DFT results

compound  system  theory  remark  shortest bond length O-Al [Å]  longest bond length O-Al [Å]
OH-terminated amorphous Al2O3 (7.2 OH nm⁻²)  surface O atom (bonded to 3 Al; 3.0 Å below the adsorbate-free surface's top heavy atom) beside intact adsorbed AlMe2Cl, at a coverage of 0.90/nm²  r2SCAN+rVV10  one small patch, and a learned potential made the glass; the surface is metastable, as it has a lower form; a bond of the surface opens  1.75  1.88